Relaxed structures from a DFT study of a Si vacancy near the interface of Al2O3 on 4H-SiC(0001)

They can include metastable forms and reference structures, such as a clean host or a free molecule. Learned potentials proposed many of the starting structures, and made any amorphous part.

A periodic cell (Al50C75H4O81Si74, charge +1, net moment 1 μB), relaxed in HSE06:
284
Lattice="11.0974 0 0 -0.4268 11.0892 0 0.2194 0.2714 24.2736" pbc="T T T"
C 8.171 0.811 0.142
C 10.328 3.094 0.233
C 7.313 3.764 0.216
C 4.281 4.454 0.192
C 6.48 6.68 0.237
C 0.43 8.223 0.211
C 5.58 9.652 0.22
C 0.043 0.098 0.311
C 5.171 1.534 0.345
C 3.43 7.544 0.31
C 8.666 8.924 0.275
C 2.582 10.495 0.297
C 2.218 2.345 0.394
C 1.292 5.249 0.369
C 9.461 5.994 0.43
Si 6.484 0.29 0.825
Si 8.606 2.538 0.779
Si 5.61 3.289 0.839
Si 4.735 6.212 0.778
Si 6.887 8.425 0.822
Si 0.458 1.847 0.89
Si 7.73 5.473 0.9
Si 1.699 7.032 0.871
Si 3.916 9.237 0.943
Si 0.866 9.909 0.896
Si 8.983 10.688 0.885
Si 3.492 1.077 1.018
Si 2.634 4.067 1.008
Si 9.911 7.715 0.994
Si 10.709 4.757 1.053
C 8.612 2.554 2.736
C 4.73 6.242 2.714
C 6.473 0.351 2.782
C 0.49 1.807 2.789
C 5.603 3.301 2.767
C 7.732 5.499 2.787
C 1.752 6.982 2.781
C 6.892 8.472 2.751
C 3.895 9.237 2.822
C 0.904 9.934 2.79
C 8.99 10.677 2.797
C 3.489 1.055 2.872
C 2.62 4.031 2.856
C 10.726 4.758 2.885
C 9.877 7.721 2.851
Si 6.909 2.092 3.314
Si 1.76 0.559 3.429
Si 9.867 1.309 3.394
Si 3.913 2.795 3.437
Si 9.005 4.275 3.421
Si 6.02 5.034 3.381
Si 3.043 5.769 3.418
Si 8.155 7.233 3.413
Si 5.175 7.959 3.378
Si 2.183 8.706 3.424
Si 10.284 9.454 3.429
Si 0.911 3.517 3.459
Si 0.062 6.497 3.463
Si 7.271 10.199 3.452
Si 4.385 10.927 3.49
C 1.788 0.549 5.312
C 9.822 1.313 5.288
C 3.955 2.758 5.314
C 0.919 3.503 5.332
C 9.005 4.279 5.302
C 6.036 5.017 5.274
C 3.042 5.735 5.31
C 0.053 6.484 5.336
C 8.149 7.24 5.302
C 5.162 7.932 5.283
C 2.177 8.696 5.313
C 10.248 9.465 5.312
C 7.126 10.249 5.394
C 4.508 10.894 5.411
Si 3.53 1.023 5.947
Si 0.483 1.78 5.938
Si 8.582 2.579 5.901
Si 5.634 3.321 5.904
Si 2.633 4.005 5.939
Si 10.732 4.751 5.943
Si 7.733 5.52 5.927
Si 4.739 6.226 5.933
Si 9.857 7.723 5.933
Si 6.845 8.44 5.944
Si 3.899 9.159 5.947
Si 0.887 9.921 5.939
Si 8.932 10.682 5.94
Si 1.761 6.965 5.95
C 5.915 10.971 6.092
C 6.421 0.21 7.612
C 3.457 1.026 7.807
C 0.473 1.762 7.808
C 8.533 2.499 7.767
C 5.636 3.234 7.767
C 2.617 3.983 7.812
C 10.711 4.722 7.816
C 7.735 5.478 7.799
C 4.747 6.201 7.813
C 1.753 6.933 7.828
C 9.86 7.699 7.803
C 6.863 8.408 7.816
C 3.875 9.144 7.827
C 0.898 9.893 7.814
C 8.998 10.646 7.803
Si 8.1 0.75 8.37
Si 5.188 1.486 8.358
Si 2.188 2.259 8.442
Si 10.273 2.984 8.41
Si 7.314 3.771 8.448
Si 4.326 4.472 8.424
Si 9.438 5.979 8.442
Si 8.568 8.915 8.44
Si 10.713 11.118 8.432
Si 1.327 5.207 8.457
Si 6.455 6.689 8.462
Si 3.455 7.423 8.464
Si 0.468 8.165 8.454
Si 5.582 9.621 8.454
Si 2.602 10.391 8.453
C 5.186 1.518 10.239
C 8.088 0.759 10.274
C 2.191 2.261 10.342
C 10.252 2.964 10.284
C 7.32 3.783 10.35
C 4.33 4.457 10.311
C 9.452 5.988 10.307
C 6.46 6.682 10.337
C 0.477 8.146 10.34
C 8.564 8.92 10.309
C 2.602 10.405 10.348
C 10.717 11.101 10.307
C 1.322 5.183 10.356
C 3.45 7.417 10.353
C 5.576 9.631 10.351
Si 3.491 1.047 10.933
Si 0.462 1.746 10.884
Si 8.538 2.475 10.871
Si 5.624 3.235 10.891
Si 2.623 3.982 10.936
Si 10.676 4.704 10.924
Si 4.76 6.191 10.937
Si 0.898 9.866 10.947
Si 8.98 10.644 10.883
Si 6.393 0.268 10.957
Si 7.783 5.529 11.03
Si 1.744 6.9 10.967
Si 9.851 7.71 10.957
Si 6.867 8.402 10.992
Si 3.868 9.145 10.953
H 0.476 1.721 12.357
H 4.73 6.147 12.426
O 8.424 2.401 12.529
O 10.563 4.63 12.502
O 9.05 10.736 12.512
O 6.166 0.324 12.582
O 3.643 1.151 12.605
O 5.613 3.166 12.559
O 2.786 4.008 12.611
O 1.825 6.857 12.625
O 9.739 7.89 12.606
O 6.901 8.27 12.587
O 3.747 9.243 12.6
O 0.88 9.668 12.586
O 7.996 5.703 12.652
Al 4.028 2.901 13.537
Al 4.24 10.819 13.463
Al 8.105 7.419 13.551
Al 9.551 1.032 13.731
Al 6.907 2.35 13.736
Al 9.364 4.089 13.662
Al 2.006 8.478 13.669
Al 10.157 9.424 13.68
Al 2.55 5.409 13.927
O 10.317 2.6 14.127
O 10.465 11.105 14.386
O 7.948 1.018 14.587
O 5.142 1.95 14.618
O 7.741 3.765 14.561
O 8.69 8.899 14.604
O 2.713 10.134 14.583
O 3.934 4.384 14.712
O 2.87 7.075 14.716
O 0.471 8.774 14.766
O 2.011 1.655 14.864
O 1.262 4.534 14.946
Al 1.076 11.031 14.865
O 9.77 5.205 15.049
Al 0.696 2.782 15.051
O 5.138 10.475 15.131
O 7.634 6.81 15.233
Al 7.953 5.125 15.715
Al 6.679 11.18 15.774
Al 0.143 5.476 15.973
Al 3.809 9.619 16.058
Al 4.74 1.371 16.229
Al 8.15 8.38 16.214
Al 4.439 4.383 16.402
Al 2.834 7.16 16.475
O 10.957 2.384 16.637
O 0.967 6.886 16.609
Al 0.371 8.616 16.591
O 0.576 10.672 16.616
O 6.229 4.366 16.743
O 4.52 8.014 16.82
O 2.297 8.88 16.834
O 6.397 1.381 16.886
O 7.361 10.014 16.893
O 3.461 11.123 17.017
O 4.046 2.766 17.122
O 9.705 8.465 17.145
O 8.882 5.061 17.314
O 3.251 5.529 17.251
Al 0.233 0.938 17.566
O 0.347 4.7 17.63
Al 6.85 2.945 17.69
O 7.292 7.449 17.708
Al 10.039 3.565 17.752
Al 1.916 10.432 17.853
O 8.53 2.622 18.09
Al 5.63 7.791 18.191
O 1.841 1.083 18.392
Al 1.881 5.163 18.404
Al 8.639 6.473 18.355
O 9.654 11.225 18.547
Al 3.274 2.104 18.566
O 0.577 9.074 18.635
Al 7.125 10.318 18.68
O 5.549 9.483 18.895
Al 9.891 9.072 18.965
O 10.632 2.62 19.244
O 2.376 3.547 19.197
O 2.72 9.962 19.328
Al 9.151 1.461 19.404
O 6.166 3.467 19.359
O 9.813 7.245 19.414
O 4.596 1.191 19.487
O 5.361 6.47 19.511
O 7.365 0.817 19.558
O 8.192 9.318 19.621
O 1.702 6.429 19.674
Al 4.312 10.473 19.676
O 8.134 5.518 19.77
Al 1.775 8.431 19.85
Al 6.477 5.124 19.944
Al 1.014 2.837 20.12
Al 5.926 2.054 20.45
O 3.342 8.111 20.669
Al 9.434 6.307 20.921
Al 4.435 6.893 21.049
O 10.198 9.695 20.997
O 1.518 1.376 21.075
O 9.614 1.155 21.209
O 0.694 4.183 21.203
Al 1.517 5.821 21.418
Al 8.501 9.199 21.42
O 4.496 10.33 21.447
Al 11.155 0.264 21.512
O 1.361 9.145 21.532
O 4.431 2.562 21.622
O 3.435 5.479 21.618
O 11.035 6.864 21.728
O 8.283 7.408 21.716
O 7.21 2.351 21.799
O 6.449 5.16 21.787
O 5.722 7.884 21.863
O 9.257 4.711 22.023
O 7.249 10.366 21.991
Al 2.998 1.454 22.142
Al 3.017 9.346 22.064
Al 8.256 0.947 22.385
Al 7.665 3.973 22.513
Al -0.023 8.557 22.52
Al 5.728 9.6 22.514
Al 3.953 4.074 22.626
Al 6.886 6.801 22.575
Al 10.851 4.234 22.738
O 2.764 10.984 23.076
O 0.343 0.341 23.173
O 2.634 2.818 23.215
O 1.236 5.279 23.231
O 3.567 8.126 23.185
O 9.335 9.147 23.153
H 5.358 1.788 23.525
H 9.738 6.315 23.616

A periodic cell (Al50C75H4O81Si74, charge +2), relaxed in HSE06:
284
Lattice="11.0974 0 0 -0.4268 11.0892 0 0.2194 0.2714 24.2736" pbc="T T T"
C 8.17 0.809 0.139
C 10.328 3.093 0.235
C 7.313 3.763 0.214
C 4.279 4.452 0.192
C 6.477 6.678 0.236
C 0.429 8.222 0.211
C 5.578 9.649 0.217
C 0.04 0.097 0.315
C 5.168 1.532 0.343
C 3.429 7.542 0.313
C 8.663 8.922 0.277
C 2.581 10.493 0.298
C 2.218 2.342 0.397
C 1.291 5.247 0.368
C 9.46 5.992 0.43
Si 6.483 0.287 0.802
Si 8.607 2.537 0.769
Si 5.608 3.289 0.829
Si 4.734 6.209 0.773
Si 6.884 8.421 0.813
Si 0.458 1.846 0.89
Si 7.73 5.472 0.894
Si 1.696 7.03 0.866
Si 3.913 9.235 0.937
Si 0.864 9.907 0.893
Si 8.979 10.686 0.883
Si 3.491 1.074 1.018
Si 2.633 4.066 1.005
Si 9.91 7.714 0.99
Si 10.708 4.756 1.051
C 8.611 2.553 2.738
C 4.729 6.238 2.714
C 6.472 0.349 2.769
C 0.489 1.804 2.792
C 5.601 3.3 2.766
C 7.731 5.499 2.787
C 1.751 6.981 2.782
C 6.887 8.468 2.751
C 3.895 9.233 2.824
C 0.901 9.934 2.792
C 8.983 10.675 2.806
C 3.492 1.05 2.882
C 2.619 4.027 2.858
C 10.725 4.758 2.886
C 9.876 7.721 2.851
Si 6.905 2.088 3.271
Si 1.758 0.557 3.429
Si 9.865 1.309 3.395
Si 3.912 2.794 3.437
Si 9.004 4.277 3.419
Si 6.02 5.033 3.378
Si 3.041 5.766 3.416
Si 8.156 7.233 3.405
Si 5.172 7.951 3.369
Si 2.18 8.706 3.416
Si 10.282 9.453 3.428
Si 7.26 10.193 3.429
Si 0.909 3.516 3.458
Si 0.061 6.496 3.46
Si 4.391 10.918 3.47
C 1.79 0.55 5.315
C 9.818 1.314 5.291
C 3.958 2.756 5.316
C 0.917 3.504 5.333
C 9.004 4.287 5.302
C 6.036 5.018 5.274
C 3.04 5.734 5.309
C 0.054 6.489 5.336
C 8.148 7.254 5.298
C 5.16 7.93 5.28
C 2.182 8.707 5.311
C 10.245 9.468 5.313
C 7.097 10.289 5.402
C 4.553 10.915 5.417
Si 0.484 1.784 5.942
Si 8.586 2.589 5.912
Si 5.637 3.324 5.909
Si 2.63 4.005 5.942
Si 10.734 4.755 5.946
Si 7.73 5.522 5.929
Si 4.735 6.217 5.934
Si 9.861 7.726 5.936
Si 0.885 9.927 5.943
Si 3.52 1.035 5.96
Si 1.762 6.964 5.953
Si 6.834 8.414 5.951
Si 3.894 9.132 5.954
Si 8.946 10.689 5.954
C 5.913 10.952 6.089
C 6.428 0.231 7.551
C 3.45 1.027 7.81
C 0.471 1.763 7.811
C 8.534 2.502 7.773
C 5.636 3.236 7.771
C 2.617 3.986 7.814
C 10.711 4.724 7.817
C 7.734 5.481 7.799
C 4.747 6.204 7.811
C 1.753 6.937 7.828
C 9.86 7.699 7.802
C 6.866 8.413 7.81
C 3.876 9.149 7.822
C 0.899 9.893 7.815
C 9.006 10.645 7.806
Si 8.123 0.753 8.37
Si 5.169 1.499 8.357
Si 10.277 2.989 8.42
Si 4.323 4.475 8.432
Si 9.438 5.98 8.447
Si 8.577 8.914 8.445
Si 10.721 11.121 8.443
Si 2.183 2.266 8.451
Si 7.313 3.774 8.457
Si 1.325 5.21 8.464
Si 6.454 6.685 8.466
Si 3.452 7.419 8.47
Si 0.468 8.165 8.459
Si 5.576 9.597 8.452
Si 2.594 10.394 8.46
C 5.187 1.521 10.231
C 8.089 0.763 10.265
C 2.193 2.265 10.345
C 10.254 2.967 10.289
C 4.329 4.464 10.315
C 9.45 5.992 10.308
C 6.458 6.69 10.332
C 0.476 8.148 10.341
C 8.566 8.924 10.307
C 5.581 9.646 10.328
C 2.601 10.407 10.346
C 10.72 11.103 10.313
C 7.319 3.789 10.353
C 1.321 5.187 10.359
C 3.451 7.423 10.353
Si 3.491 1.048 10.936
Si 0.464 1.75 10.893
Si 8.539 2.482 10.877
Si 5.623 3.241 10.898
Si 2.622 3.986 10.944
Si 10.674 4.709 10.93
Si 4.76 6.198 10.943
Si 8.982 10.647 10.887
Si 6.397 0.279 10.954
Si 7.78 5.538 11.034
Si 1.743 6.905 10.973
Si 9.85 7.712 10.963
Si 6.871 8.409 10.986
Si 3.87 9.153 10.951
Si 0.898 9.864 10.956
H 0.482 1.726 12.365
H 4.735 6.158 12.43
O 8.422 2.396 12.527
O 10.552 4.635 12.506
O 9.044 10.741 12.512
O 6.174 0.327 12.572
O 3.647 1.148 12.601
O 5.609 3.163 12.56
O 2.785 4.008 12.615
O 7.976 5.727 12.648
O 1.824 6.86 12.627
O 9.733 7.895 12.607
O 6.893 8.29 12.579
O 3.78 9.254 12.588
O 0.886 9.658 12.589
Al 4.022 2.895 13.548
Al 4.252 10.816 13.464
Al 8.089 7.428 13.553
Al 9.554 1.026 13.739
Al 6.909 2.351 13.742
Al 9.376 4.082 13.682
Al 1.983 8.464 13.691
Al 10.156 9.416 13.695
Al 2.551 5.403 13.942
O 10.325 2.593 14.126
O 10.478 11.1 14.377
O 7.95 1.017 14.589
O 5.145 1.942 14.615
O 7.746 3.767 14.556
O 8.677 8.906 14.604
O 2.708 10.122 14.575
O 3.936 4.38 14.716
O 2.864 7.07 14.72
O 0.456 8.747 14.77
O 2.025 1.667 14.853
O 1.26 4.534 14.949
Al 1.087 11.045 14.868
Al 0.702 2.784 15.057
O 9.771 5.203 15.056
O 5.14 10.47 15.125
O 7.631 6.81 15.232
Al 7.947 5.126 15.72
Al 6.681 11.175 15.774
Al 0.143 5.476 15.982
Al 3.811 9.614 16.054
Al 4.744 1.371 16.232
Al 8.147 8.378 16.216
Al 4.444 4.383 16.407
Al 2.837 7.158 16.482
O 10.961 2.378 16.635
O 0.973 6.88 16.625
Al 0.372 8.608 16.599
O 0.581 10.677 16.612
O 6.236 4.364 16.738
O 4.521 8.012 16.818
O 2.296 8.879 16.829
O 6.401 1.378 16.885
O 7.359 10.01 16.895
O 3.463 11.12 17.01
O 4.051 2.765 17.123
O 9.704 8.461 17.143
O 8.88 5.056 17.318
O 3.255 5.527 17.253
Al 0.236 0.938 17.574
O 0.346 4.693 17.634
Al 6.856 2.942 17.688
O 7.293 7.445 17.708
Al 10.04 3.559 17.752
Al 1.919 10.431 17.85
O 8.534 2.614 18.09
Al 5.631 7.788 18.187
O 1.846 1.081 18.395
Al 1.881 5.162 18.403
Al 8.64 6.471 18.356
O 9.657 11.213 18.549
Al 3.278 2.105 18.567
O 0.575 9.074 18.631
Al 7.122 10.315 18.681
O 5.548 9.479 18.898
Al 9.887 9.074 18.959
O 10.639 2.606 19.239
O 2.379 3.547 19.199
O 2.722 9.952 19.323
Al 9.155 1.454 19.402
O 6.17 3.463 19.356
O 9.813 7.247 19.415
O 4.596 1.188 19.487
O 5.36 6.465 19.507
O 7.365 0.815 19.562
O 8.191 9.317 19.622
O 1.701 6.427 19.673
Al 4.311 10.471 19.673
O 8.135 5.517 19.774
Al 1.772 8.429 19.847
Al 6.477 5.121 19.939
Al 1.018 2.832 20.118
Al 5.932 2.047 20.443
O 3.332 8.104 20.679
Al 9.435 6.307 20.919
Al 4.433 6.887 21.038
O 10.195 9.69 21.007
O 1.52 1.373 21.08
O 9.618 1.15 21.208
O 0.695 4.178 21.203
Al 1.517 5.818 21.413
Al 8.498 9.196 21.418
O 4.489 10.328 21.446
Al 11.159 0.26 21.513
O 1.358 9.154 21.531
O 4.433 2.559 21.623
O 3.434 5.477 21.619
O 11.037 6.862 21.73
O 8.283 7.406 21.721
O 7.21 2.347 21.801
O 6.447 5.155 21.787
O 5.717 7.877 21.861
O 9.257 4.709 22.027
O 7.245 10.361 21.994
Al 3.003 1.451 22.139
Al 3.014 9.344 22.061
Al 8.256 0.942 22.375
Al 7.666 3.97 22.505
Al -0.027 8.559 22.51
Al 5.722 9.594 22.505
Al 3.954 4.07 22.619
Al 6.883 6.796 22.567
Al 10.851 4.229 22.733
O 2.764 10.984 23.082
O 0.333 0.342 23.178
O 2.639 2.811 23.222
O 1.235 5.274 23.233
O 3.57 8.137 23.193
O 9.331 9.146 23.159
H 5.347 1.79 23.523
H 9.738 6.313 23.616
